{"compound": "cleavage of the SeH–NH₂ bond in gas-phase SeH(NH₂)", "method": "ωB97M-V//ωB97X-D3(BJ)", "remark": "not checked against measurements", "bond dissociation energy at 0 K [eV]": 2.32}
{"compound": "ScAlGe", "space_group": "Cmcm, #63", "system": "geometry optimized at the r²SCAN level, axis convention a < c < b", "method": "PBEsol + Boltzmann transport with a constant mean free path", "remark": "the same calculation in r2SCAN missed its lab check", "Hall carrier density at 295 K from the absolute value of the average Hall coefficient [×10²² cm⁻³]": 1.79, "μH/λ at 295 K (mean free path λ in nm) [cm² V⁻¹ s⁻¹]": 1.79}
{"compound": "P42/nmc tetragonal modification of HfO₂", "system": "epitaxial constraint: polar phase (001), biaxial strain 0%, orientation chosen by lowest energy for this phase", "method": "HSE06 on r2SCAN+rVV10 geometries", "remark": "not checked against measurements", "theoretical bandgap energy [eV]": 6.37}
{"compound": "gaseous Zn(SMe)⁺", "system": "singlet, cation of: (methanethiolato)zinc", "method": "ωB97X-D3(BJ)", "ZPE [eV]": 1.066, "lowest harmonic vibrational wavenumber [cm^-1]": 154, "max. harmonic vib. freq. [cm^-1]": 3216}
{"compound": "Cl-passivated Si(100)-2×1 with each dimer atom bonded to one Cl", "system": "reaction Cl* + Si2H6 → SiH3* + SiH3Cl, 1.18 nm² surface unit cell", "method": "r2SCAN+rVV10", "remark": "the saddle covers only part of the step", "dTS(Si–Cl) of the bond formed in the reaction [angstrom]": 2.31, "Si-Si separation at the saddle point (bond formed in the reaction) [angstrom]": 2.77, "Cl–Si separation at the saddle point for the bond that breaks [angstrom]": 3.52, "transition-state distance of the cleaved Si-Si bond [angstrom]": 2.52, "lower bound on the imaginary frequency of the transition state [cm^-1]": 203}
{"compound": "borophosphosilicate glass with three B and two P to 14 Si (modelled as Si28B6P4O75)", "system": "reaction P-O + H2 → P-H + H-O of one molecule with one P-O bond, mean over 3 typical bonds", "method": "r2SCAN on r2SCAN+rVV10 geometries", "remark": "barely checked against measurements; the glass is a bond-switching model; probably about 0.2 eV too low, to judge by coupled cluster on molecules; the H passes by way of another atom; at some sites a higher saddle may lie on the way", "ETS (vs. free gas + empty glass) [eV]": 2.26, "reaction barrier measured from the molecule's most stable state beside the bond [eV]": 2.15}
{"compound": "lithium niobate", "space_group": "R3c, #161", "system": "structure type LiNbO₃, tensile axis ∥ [0001], other σij = 0", "method": "r²SCAN", "dilatation at 1% applied strain in tension [%]": 0.5, "dilatation at 2.5% applied strain in tension [%]": 1.2, "dilatation at 5% applied strain in tension [%]": 2.5, "dilatation at 7.5% applied strain in tension [%]": 4.0, "dilatation at 10% applied strain in tension [%]": 5.6}
{"compound": "aqueous equilibrium [Ru(SO4)(H2O)5]⁺ + SO4²⁻ ⇌ [Ru(SO4)2(H2O)4]⁻ + H2O", "system": "ligand, in any protonation state: sulfate", "method": "ωB97M-V/SMD//B3LYP-D4 with 12 explicit outer waters", "remark": "this method missed its lab check; the method's mean absolute error on like measurements is 1.8 log units; a structure keeps a stray imaginary mode", "log K for binding at 25 °C": 4.1, "standard molar Gibbs energy of reaction at 25 °C [kJ/mol]": -23.2}